| Crystal | System | Theory | Remark | Oxygen-17 quadrupolar coupling C_Q [MHz] |
|---|---|---|---|---|
| low-density a-InGaZnO4 (ρ = 5.24 g/cm³) | O atom (bonded to 1 Ga and 2 Zn; 3.48 Å from the defect) at an O vacancy (charge +2; the missing O was bonded to 1 In and 3 Zn; nearest metals In at 2.2 Å, Zn at 2.3 Å, Zn at 2.4 Å, Zn at 2.5 Å and Ga at 3.6 Å) | LAK on r²SCAN geometries | such values missed their lab check; a learned potential made the glass; includes a lasting rearrangement of the glass | 4.35 |